We ran r²SCAN on monoclinic Ta2Mn2O7 in C2/m, #12 (remark: not the ground state) and found that its directionally averaged hole effective mass (harmonic mean) is 1.844 m_0 and its largest local spin magnetic moment μ_spin is 4.315 μ_B.